Simulation summary

Crystal & Space group & Method & Remark & Result \\
\hline
CeLiGe & P63/mmc & PET-OMat-S (machine-learned potential) & without LO-TO splitting & highest Γ-point phonon frequency 411 cm^-1 \\
cesium silver oxide (CsAgO2) & C2/c, no. 15 & GGA-PBEsol & doubtful & direction-averaged hole mass mh (harmonic mean) 2.826 m₀ \\